Compound, Symmetry, System, Theory, Remark, Result
cubic Sr2InVO6, Fm-3m, -, HSE06 hybrid DFT, -, calculated band gap Eg 3.1 eV
monoclinic ordered Ge0.25Si0.75O2, C2/m, "(100) in-plane biaxial strain of +2%, no out-of-plane cell relaxation", DFT (PBE), -, mh* (harmonic average over directions) 1.332 m_e
trigonal ordered Hg0.5Zn0.5S, P3m1, -, DFT (PBE), -, enthalpy of formation -0.4 eV atom⁻¹
TiSiC2, P3m1, -, r2SCAN meta-GGA, doubtful, conduction-band effective mass 0.92 m_e
orthorhombic WV3O8, Cmmm, -, DFT (PBEsol), -, DOS within ~0.4 eV of EF 0.471 states/eV per atom; spin polarization P close to the Fermi level 72.58 %; largest atomic spin magnetic moment 1.538 μ_B
NiIr2, Immm, -, r2SCAN meta-GGA, -, calculated band gap Eg 0.0 eV
1T-HfSe2, -, -3% biaxial strain parallel to (0001), PBE+D3(BJ), -, average volume per atom 23 A^3/atom
monoclinic GaAl2B3N6, Cm, -, SevenNet-l3i5+D3(BJ) (machine-learned potential), -, lowest optical-branch frequency at the BZ center (negative for an imaginary mode) 102.7 cm-1
stannite Cu2HgSnSe4, I-42m, sheared by +4.5% between the [100] and [001] axes, DFT (PBE), -, strain energy 4.560 meV/atom; τ 1.267 GPa
tetragonal ordered GaP0.75As0.25, P-4m2, at the lattice parameters of In4P3As, SevenNet-l3i5 (machine-learned potential), -, lowest optical-branch frequency at the BZ center (negative for an imaginary mode) 73.85 cm-1
tetragonal KBiHf2O6, P4/mmm, -, SevenNet-0 (machine-learned potential), -, average volume per atom 14 A^3/atom
trigonal La2MoO6, P-31m, -, vdW-DF-C09, -, conduction-band effective mass 0.77 m_e